Computed values

At the HSE level, the Mg–Si complex (Mg_Si–Si_C) in 4H-silicon carbide (P6₃mc) (4H polytype, charge -1, spin 1/2, on the quasi-cubic site of C and the quasi-cubic site of Si, about C3v symmetry, nucleus: C with 4 Si at 1.92 to 1.95 Å and 1 Mg at 2.41 Å, 4.82 Å from the atom with the most spin) shows a ¹³C hyperfine A-tensor eigenvalue closest to zero of 20.5 MHz, a ¹³C hyperfine tensor eigenvalue with the second-largest absolute value of 20.5 MHz, a ¹³C hyperfine principal value Azz (largest in magnitude) of 21.4 MHz and a core-polarization contribution to the ¹³C isotropic hyperfine coupling constant of 0.46 MHz.